DFT results

FeCo4 in C2/m by DFT-PBEsol -> calculated energy gap 0.00 eV
Rb5Cl4I in P4/mmm by PBE0@PBE -> calculated energy gap 5.56 eV